* intermetallic CrNi6Ag in P4/mmm, no. 123: r²SCAN bulk modulus 183 GPa